Computed values

* Rb2SiTe4Zn (I-42m, no. 121): r2SCAN G 11 GPa, elastic modulus 29 GPa
* Cu2Nd2O5 (Pbam, no. 55): r2SCAN G 62 GPa, elastic modulus 163 GPa
* Nd6Mg23 (Fm-3m): r2SCAN G 22 GPa, elastic modulus 55 GPa
* BiLa2Pb (I41/amd, no. 141): r²SCAN+rVV10 G 26 GPa, elastic modulus 67 GPa
* CrGa2La3O9 (P212121, no. 19): r2SCAN G 91 GPa, elastic modulus 234 GPa
* CrFeO5P (Pnnm, no. 58): r²SCAN+U G 46 GPa, elastic modulus 122 GPa
* B8Hf2Hg2Sc3 (P-3m1, no. 164): r2SCAN G 69 GPa, elastic modulus 180 GPa
* La7O16 (Cm, no. 8): r2SCAN G 37 GPa, elastic modulus 99 GPa